Simulation summary

compound & system & theory & remark & reaction enthalpy at 298 K [eV] \\
\hline
reaction Co(tmeda)Cl2(g) + 3 SiH3CH3(g) → CoSi2(s) + tmeda(g) + SiCl2(g) + 3/2 C2H4(g) + 6 H2(g) & tmeda: tetramethylethylenediamine & ωB97M-V with measured sublimation enthalpies and rev-vdW-DF2's formation energy of the solid & this method missed its lab check & 2.20 \\
the reaction Ru(C2H5)Cp(CO)2(g) + 16 O3(g) → Ru(s) + 9 CO2(g) + 5 H2(g) + 16 O2(g) & - & CCSD(T) with measured sublimation enthalpies & - & -58.20 \\
reaction MoO2Cl2(g) + 5 SiH3Cl(g) → MoSi2(s) + SiCl2(g) + 2 SiO(g) + 5 H2(g) + 5 HCl(g) & - & ωB97M(2) with measured sublimation enthalpies and rev-vdW-DF2's formation energy of the solid & the same calculation in ωB97M-V missed its lab check & 4.14 \\
reaction Rh(C2H4)2(acac)(g) + 14 HCOOH(g) → Rh(s) + 23 CO(g) + 29/2 H2(g) + 7 H2O(g) & acac: acetylacetonate & ωB97M(2) with measured sublimation enthalpies & the same calculation in ωB97M-V missed its lab check & 14.25 \\